First-principles data

an isolated pair of neutral Be and Pb atoms, lowest electronic state found, spin-unrestricted
functional: scalar-relativistic r²SCAN
difference between the numbers of majority- and minority-spin electrons at 0.45 Å: 0.00
difference between the numbers of majority- and minority-spin electrons at 0.5 Å: 0.00
difference between the numbers of majority- and minority-spin electrons at 0.6 Å: 2
difference between the numbers of majority- and minority-spin electrons at 0.7 Å: 2
difference between the numbers of majority- and minority-spin electrons at 0.8 Å: 2
difference between the numbers of majority- and minority-spin electrons at 0.9 Å: 2

Rb–Hg pair (neutral atoms, isolated), lowest electronic state found, unrestricted calculation
functional: scalar-relativistic r²SCAN
difference between the numbers of majority- and minority-spin electrons at 0.35 Å: 3
difference between the numbers of majority- and minority-spin electrons at 0.4 Å: 5
difference between the numbers of majority- and minority-spin electrons at 0.45 Å: 3
difference between the numbers of majority- and minority-spin electrons at 0.5 Å: 3
difference between the numbers of majority- and minority-spin electrons at 0.6 Å: 3
difference between the numbers of majority- and minority-spin electrons at 0.7 Å: 3

Na–Si pair (neutral atoms, isolated), lowest electronic state found, unrestricted calculation
functional: scalar-relativistic ωB97M-V
remark: unlike r2SCAN's
difference between the numbers of majority- and minority-spin electrons at 1.4 Å: 1
difference between the numbers of majority- and minority-spin electrons at 1.5 Å: 1

I–Ba pair (neutral atoms, isolated), lowest electronic state found, unrestricted calculation
functional: scalar-relativistic r²SCAN
difference between the numbers of majority- and minority-spin electrons at 0.35 Å: 3
difference between the numbers of majority- and minority-spin electrons at 0.4 Å: 1
difference between the numbers of majority- and minority-spin electrons at 0.45 Å: 1
difference between the numbers of majority- and minority-spin electrons at 0.5 Å: 1
difference between the numbers of majority- and minority-spin electrons at 0.6 Å: 3
difference between the numbers of majority- and minority-spin electrons at 0.7 Å: 1

Be–Ar pair (neutral atoms, isolated), lowest electronic state found, unrestricted calculation
functional: scalar-relativistic r²SCAN
difference between the numbers of majority- and minority-spin electrons at 1.3 Å: 0.00
difference between the numbers of majority- and minority-spin electrons at 1.4 Å: 0.00
difference between the numbers of majority- and minority-spin electrons at 1.5 Å: 0.00
difference between the numbers of majority- and minority-spin electrons at 1.6 Å: 0.00
difference between the numbers of majority- and minority-spin electrons at 1.8 Å: 0.00
difference between the numbers of majority- and minority-spin electrons at 2 Å: 0.00

La–Hg pair (neutral atoms, isolated), lowest electronic state found, unrestricted calculation
functional: scalar-relativistic Hartree-Fock
remark: unlike r2SCAN's
difference between the numbers of majority- and minority-spin electrons at 1.5 Å: 3
difference between the numbers of majority- and minority-spin electrons at 1.6 Å: 3

an isolated pair of neutral B and Y atoms, lowest electronic state found, spin-unrestricted
functional: scalar-relativistic r²SCAN
difference between the numbers of majority- and minority-spin electrons at 1.5 Å: 0.00
difference between the numbers of majority- and minority-spin electrons at 1.6 Å: 0.00
difference between the numbers of majority- and minority-spin electrons at 1.8 Å: 2
difference between the numbers of majority- and minority-spin electrons at 2 Å: 4

Rh–Au pair (neutral atoms, isolated), lowest electronic state found, unrestricted calculation
functional: scalar-relativistic r²SCAN
remark: spin-contaminated, so the true ground state's may differ
difference between the numbers of majority- and minority-spin electrons at 0.45 Å: 2
difference between the numbers of majority- and minority-spin electrons at 0.6 Å: 0.00

K–I pair (neutral atoms, isolated), lowest electronic state found, unrestricted calculation
functional: scalar-relativistic ωB97M-V
remark: unlike r2SCAN's
difference between the numbers of majority- and minority-spin electrons at 1.3 Å: 0.00

an isolated pair of neutral C and P atoms, lowest electronic state found, spin-unrestricted
functional: scalar-relativistic ωB97M-V
remark: unlike r2SCAN's
difference between the numbers of majority- and minority-spin electrons at 0.1 Å: 1

S–V pair (neutral atoms, isolated), lowest electronic state found, unrestricted calculation
functional: scalar-relativistic CCSD(T)
remark: unlike r2SCAN's
difference between the numbers of majority- and minority-spin electrons at 0.2 Å: 1
difference between the numbers of majority- and minority-spin electrons at 1.3 Å: 1
difference between the numbers of majority- and minority-spin electrons at 1.4 Å: 1
difference between the numbers of majority- and minority-spin electrons at 1.5 Å: 1

an isolated pair of neutral Sr atoms, lowest electronic state found, spin-unrestricted
functional: scalar-relativistic ωB97M-V
remark: unlike r2SCAN's
difference between the numbers of majority- and minority-spin electrons at 0.3 Å: 2
difference between the numbers of majority- and minority-spin electrons at 1.1 Å: 0.00
difference between the numbers of majority- and minority-spin electrons at 1.2 Å: 2
difference between the numbers of majority- and minority-spin electrons at 1.3 Å: 2
difference between the numbers of majority- and minority-spin electrons at 1.4 Å: 2
difference between the numbers of majority- and minority-spin electrons at 3 Å: 2

Y–Sb pair (neutral atoms, isolated), lowest electronic state found, unrestricted calculation
functional: scalar-relativistic CCSD(T)
remark: unlike r2SCAN's
difference between the numbers of majority- and minority-spin electrons at 0.45 Å: 2
difference between the numbers of majority- and minority-spin electrons at 1.5 Å: 0.00

Y–Tc pair (neutral atoms, isolated), lowest electronic state found, unrestricted calculation
functional: scalar-relativistic PBE0
remark: unlike r2SCAN's
difference between the numbers of majority- and minority-spin electrons at 0.4 Å: 2

Ni–Rh pair (neutral atoms, isolated), lowest electronic state found, unrestricted calculation
functional: scalar-relativistic MP2
remark: unlike r2SCAN's
difference between the numbers of majority- and minority-spin electrons at 1.2 Å: 3
difference between the numbers of majority- and minority-spin electrons at 1.5 Å: 1
difference between the numbers of majority- and minority-spin electrons at 1.6 Å: 1

an isolated pair of neutral Rb and Au atoms, lowest electronic state found, spin-unrestricted
functional: scalar-relativistic r²SCAN
difference between the numbers of majority- and minority-spin electrons at 1.5 Å: 0.00
difference between the numbers of majority- and minority-spin electrons at 1.6 Å: 0.00
difference between the numbers of majority- and minority-spin electrons at 1.8 Å: 0.00
difference between the numbers of majority- and minority-spin electrons at 2 Å: 0.00
difference between the numbers of majority- and minority-spin electrons at 2.2 Å: 0.00
difference between the numbers of majority- and minority-spin electrons at 2.4 Å: 0.00